Formula	Case	Theory	Remark	Result
amorphous InGaZnO4 (cooled at 3 K/ps)	O atom (neighbours Ga at 1.88 Å (which has 4 O), In at 2.19 Å (7 O), In at 2.19 Å (6 O); 3.26 Å from the defect) at an O vacancy holding one H (charge +1; as H on metal; the missing O was bonded to 2 Ga and 1 Zn; nearest metals Ga at 1.7 Å, Zn at 1.8 Å, Ga at 2.1 Å, Zn at 3.6 Å and In at 3.6 Å)	r²SCAN ΔSCF	not checked against measurements; a learned potential made the glass; includes a lasting rearrangement of the glass; without the cell's charged background, about 0.2 eV higher per unit of positive charge	O 1s chemical shift in binding energy, referenced to the average of all O sites in the defect-free film -0.52 eV
amorphous SiO2 with 2.1 OSiMe3 and 2.1 OH per nm²	O atom (in CH2O2; bonded to C, and to Si of the surface) of reacted HCOOH (turned into C2H5O2 (with CH3 from the slab, on Si)), coverage 0.69 per nm²	r²SCAN ΔSCF on r²SCAN+rVV10 geometries	not checked against measurements; one small patch, and a learned potential made the glass; the surface is metastable, as it has a lower form; other products may be lower	O 1s binding energy shift relative to O bonded to C in gas-phase HCOOH -2.23 eV; initial-state contribution to the O 1s core-level shift relative to O bonded to C in gas-phase HCOOH -0.76 eV; final-state component ΔE_final of the O 1s shift from O bonded to C in HCOOH gas -1.47 eV